crystal; functional; remark; standard deviation across samples of the long-range diffusion barrier starting from the lowest-energy site, charge +1 [eV]
amorphous indium silicon zinc oxide (In:Si:Zn = 3:1:2 in atomic ratio) with interstitial hydrogen; HSE; "a learned potential made the glass; the activation energy is too high, to judge by measurements on In-Ga-Zn oxides"; 0.12